DFT results

| Compound | Symmetry | Case | Theory | Remark | Result |
|---|---|---|---|---|---|
| Pt2STe3 | C2/m | freestanding sheet, 2-layer | r2SCAN+D3(BJ)-ATM+SOC | - | work function 4.57 eV |
| Au2Ga5 | C2/c | (001) surface, 12.3 Å film | BEEF-vdW | - | theoretical band gap 0.00 eV |
| CaSc4Ni5(101) | P4/mmm | slab thickness = 12.4 Å | DFT (PBEsol) | - | theoretical band gap 0.00 eV |
| TiCoAl5 | P4/mmm | neutral Vac_Ti center, 28-atom supercell, referenced to the pure elements | r2SCAN-L | doubtful: it includes the strain energy of another functional's geometry | formation energy 1.53 eV |